First-principles data

Within HSE, orthorhombic Tm$_{2}$TeS$_{2}$ (space group Immm) (remark: 4f levels left out) is found to have a calculated smallest direct gap of 2.82 eV.
Within r²SCAN, the (110) face of tetragonal CoNi$_{8}$ (space group I4/mmm) is found to have a specific surface energy of 2.56 J/m2.
Within r²SCAN+rVV10, cubic HfNiGe (space group F$\bar{4}$3m) is found to have a V/N of 16.3 Å³ per atom.
Within r²SCAN, rhombohedral Pt$_{2}$Sn$_{5}$ (space group R$\bar{3}$m) is found to have a density of 9.80 g/cc, an E$_{compound}$ − E$_{competing}$ phases of 66 meV atom⁻¹, a cohesive energy E$_{c}$ of 4.23 eV atom⁻¹ and a N(E$_{F}$) of 0.36 per eV per atom.
TmS (space group Fm-3m) was studied in r²SCAN, where its ω$_{log}$ (r2SCAN) equals 11.2 meV, its intrinsic London penetration depth calculated with r²SCAN equals 36 nm, its ξ$_{0}$ (clean limit, r2SCAN) equals 186 nm, its spread of SC gap Δ(k) over the FS, r2SCAN equals 59 % and its r2SCAN product λ⟨ω²⟩ of EPC constant and mean square phonon frequency equals 203 meV².
Within r²SCAN+D4, 2H-tungsten ditelluride (space group P6$_{3}$/mmc) (remark: with spin-orbit coupling) is found to have an E$_{compound}$ − E$_{competing}$ phases of 44 meV atom⁻¹.
Within r²SCAN+rVV10, orthorhombic Cd$_{4}$TeSe$_{3}$ (space group Pmm2) is found to have a highest principal lattice thermal conductivity (LTC) at room temperature from an r2SCAN phonon BTE calculation of 3.91 W/m·K.
Within r²SCAN, harmonic, rhombohedral Pt$_{16}$Sn$_{16}$S$_{15}$ (space group R3) is found to have a softest optical mode frequency at the Γ point (r2SCAN, negative for an unstable mode) of 59 1/cm, a highest Γ-point phonon frequency without LO-TO splitting (r2SCAN) of 318 1/cm, a r2SCAN frequency of the softest cell-doubling mode (imaginary shown as negative) of 51 1/cm, a max. imag. phonon freq. (r2SCAN, listed as negative, 0 if none) of 0 1/cm, a maximum phonon energy ħω_max (r²SCAN) of 321 1/cm and an average phonon frequency (r2SCAN) of 181 1/cm.